Simulation summary

According to PBEsol ΔSCF on r²SCAN+rVV10 geometries, a surface W atom (bonded to 2 O and 10 W, and to Cl of the adsorbate; 1.1 Å below the adsorbate-free surface's top heavy atom) beside reacted HfCl4 (split into Cl3Hf (on O and W) and Cl (on W)) on W(110)-(2×1) with 0.5 ML of O in threefold hollow sites (surface concentration Γ = 0.88 nm⁻²) (remark: its lab check passed, but had no case like this; other products may be lower) has a W 4f7/2 core-level binding energy relative to E$_{F}$ (calibrated against one experimental peak) of 31.93 eV and a ΔBE(W 4f7/2) vs. the substrate peak of 0.54 eV.